Computed values

Compound; Symmetry; Theory; Result
Ag₇SbTe₆; R3, #146; r2SCAN+rVV10; "plasma energy 2.15 eV; RMS Fermi velocity 2.99 ×10⁵ m/s; ρ0λ product 33.9 ×10⁻¹⁶ Ω m²; minimum plasma frequency 1.70 eV; ħω_p (max) 2.35 eV; resistivity scaling figure of merit ρλ for the best axis 29.7 ×10⁻¹⁶ Ω m²"
chromium jarosite (KCr₃(SO₄)₂(OH)₆); -; r2SCAN+U; "effective density of states in the valence band at room temperature 1.8e+20 per cm³; separation of the two highest valence bands in the VBM spin channel 0.27 eV; E_VBM − E_VBM(opposite spin) 0.40 eV"
Ni(NH₃)₂Br₂; C2/m, #12; r2SCAN+U+rVV10; "average Bader volume of Ni 10.7 Å³; average Bader volume of N 14.4 Å³; average Bader volume of H 3.6 Å³; average Bader volume of Br 33.7 Å³"
C₆H₈Cl₂N₂Pd; P2/c, #13; r2SCAN+rVV10; "average Bader volume of N 11.5 Å³; average Bader volume of H 5.2 Å³; average Bader volume of Pd 17.1 Å³; average Bader volume of C 10.6 Å³; average Bader volume of Cl 31.2 Å³"
Sc₂NbCo₂; Immm, #71; r2SCAN meta-GGA; maximum sphere-projected spin moment 0.56 Bohr magnetons
RhIr₂Zn; C2/m, #12; r2SCAN meta-GGA; g(EF) 0.91 per eV per atom
TlTi2(PO4)3; R-3c; HSE06 hybrid DFT; "calculated smallest valence-to-conduction band separation at the same k-point 4.14 eV; calculated Eg^SOC 4.10 eV; calculated Eg^dir (with SOC) 4.13 eV"
NH₄GaF₄; I4/mcm, #140; r2SCAN+rVV10; "average Bader charge of N -1.12 e; average Bader charge of H 0.51 e; average Bader charge of Ga 2.21 e; average Bader charge of F -0.78 e"